* β-silicon nitride, palladium replacing silicon, charge -3, spin 1/2, about C1 symmetry, nucleus: N with 3 Si at 1.72 to 1.77 Å, 4.73 Å from the atom with the most spin: PBEsol on HSE06 geometries isotropic ¹⁴N hyperfine coupling a 4.79 MHz, axial ¹⁴N hyperfine coupling b (A∥ = a + 2b) 0.72 MHz, quadrupole coupling eQVzz/h of ¹⁴N -2.18 MHz, net spin on the atom (in its Voronoi cell) 0.015 electrons
* (100) HfF4 surface, reaction Hf(NH2)3* + F* + NH3(g) → Hf(NH2)4* + HF(g) at a top Hf atom (originally bonded to 6 F), 1.52 nm^2 surface supercell: rev-vdW-DF2//r²SCAN+rVV10 (remark: not checked against measurements) reaction energy of the ligand's uptake 1.18 eV
* a-GaZnO (Ga:Zn = 2:1), O atom (neighbours Ga at 1.79 Å (which has 4 O), Ga at 1.82 Å (4 O), Zn at 2.10 Å (5 O); 3.01 Å from the defect) at an O vacancy (charge +2; the missing O was bonded to 3 Ga; nearest metals Ga at 2.0 Å, Ga at 2.5 Å, Ga at 3.1 Å, Ga at 3.5 Å and Ga at 3.5 Å): r²SCAN (remark: not checked against measurements; a learned potential made the glass; without the cell's charged background, about 0.2 eV higher per unit of positive charge; with the core hole its sign may differ) initial-state O 1s binding-energy shift (relative to its element's mean in the defect-free film) -0.20 eV, initial-state O 1s binding-energy shift (relative to the same atom without the defect) -0.31 eV
* AlN:Mg,Ge (8.33 and 8.33 cat%, respectively), layered hexagonal structure with the layers fixed flat, unstressed, disorder represented by a single Al40Mg4Ge4N48 quasirandom cell: HSE06 on r²SCAN+rVV10 geometries (remark: not checked against measurements) energy relative to the wurtzite phase 223.9 meV per formula unit
* cubic niobium monocarbide (NbC) (Fm-3m, No. 225), B bound to the C vacancy, B–Nb coordination number 6, E_f(V_C) included, reference states: rhombohedral α-B and elemental C: r²SCAN+rVV10 on rescaled r²SCAN geometries (remark: not checked against measurements; the defect's cell may have distorted, which slightly raises its energy) solution energy (without zero-point energy) 0.19 eV
* a-InGaO (In:Ga = 1:5), O atom (bonded to 3 Ga; 3.83 Å from the defect) at an O vacancy holding two H (charge +2; as one H on metal and a hydroxyl; the missing O was bonded to 3 Ga; nearest metals Ga at 1.9 Å, Ga at 2.2 Å, Ga at 2.3 Å, In at 3.5 Å and Ga at 3.7 Å): r²SCAN (remark: such values missed their lab check; a learned potential made the glass) quadrupole coupling C_Q of ¹⁷O 5.54 MHz, field-gradient asymmetry η 0.65
* amorphous Ga2O3, Ga atom (with a share of the trapped electrons; neighbours O at 1.90, 1.90 and 1.91 Å; nearest metal Ga at 2.41 Å; 1.65 Å from the defect) at an O vacancy holding one H (charge -1; as H on metal; the missing O was bonded to 3 Ga; nearest metals Ga at 1.7 Å, Ga at 1.7 Å, Ga at 2.0 Å, Ga at 3.3 Å and Ga at 3.3 Å): LAK on r²SCAN geometries (remark: such values missed their lab check; a learned potential made the glass; metals trap two of the electrons) quadrupole coupling C_Q of ⁷¹Ga -28.2 MHz, field-gradient asymmetry η 0.61
* a-SiC:H with 42 at.% H (modeled as Si40C44H60), reaction Si-C + CH3OH → Si-OCH3 + H-C of one molecule with one Si-C bond, a 1.89-Å bond chosen so that the product is low in energy, with 4 C on the attacked Si and 1 H plus 3 Si on the leaving C at 84°, 113° and 116° to the bond: transition-state theory on r²SCAN+rVV10 (remark: not checked against measurements; the glass is a bond-switching model; no tunnelling or back reaction) log10 of the prefactor in s⁻¹ (including the zero-point term, 900 °C) 12.4
* hexagonal silicon carbide (SiC) (P63mc, No. 186), 6H, uniaxial tensile stress along [0001]: r²SCAN true tensile stress (at 15% tensile strain) 48.4 GPa, true tensile stress (at 15.7% tensile strain) 48.0 GPa, true tensile stress (at 16.2% tensile strain) 47.7 GPa, true tensile stress (at 16.9% tensile strain) 46.8 GPa, true tensile stress (at 17.5% tensile strain) 45.8 GPa
* hydroxylated monoclinic ZrO2(001), with 7.5 bridging OH per nm², O atom (in C7H12HfNO; bonded to H and Hf, and to Zr of the surface) of the adsorbed product of the step O-Hf(C5H5)(NMe2)2* + H2O → O-Hf(C5H5)(NMe2)(OH)* + HNMe2 (earlier: HfCp(NMe2)3 binds at O-H and loses NMe2 as HNMe2), coverage 0.93 per nm²: r²SCAN on r²SCAN+rVV10 geometries (remark: the product may have lower forms) Bader charge of O (ground state) -1.28 e, Bader charge of O (with the core hole, counting its charge) -0.87 e, adsorbate's gain of Bader electrons with the core hole (which overstates the charge transfer) 0.19
* (101) face of alpha-cristobalite SiO2 carrying 4.9 hydroxyls per square nanometre as single silanols, O atom (in C6H16O4V; bonded to C and V; accepting an H bond from O; one of 2 alike) of the adsorbed product of the step O-VO(OiPr)2* + H2O → O-V(OH)2(OiPr)2* (earlier: VO(OiPr)3 binds at O-H and loses OiPr as iPrOH), adsorbed at an areal density of 0.61/nm²: r²SCAN on r²SCAN+rVV10 geometries (remark: the product may have lower forms) Bader charge of O (ground state) -1.03 e, Bader charge of O (with the core hole, counting its charge) -0.67 e, adsorbate's gain of Bader electrons with the core hole (which overstates the charge transfer) 0.19, range of the initial-state O 1s shifts over the like atoms (highest less lowest) 0.11 eV
* gas-phase dissociative ionization e⁻ + Ru(vtms)(CO)4 → Ru(vtms)(CO)3 + CO⁺ + 2 e⁻, vtms: vinyltrimethylsilane: PBE0-D3(BJ)//ωB97X-D3(BJ) (remark: not checked against measurements) thermochemical threshold energy at 0 K 15.33 eV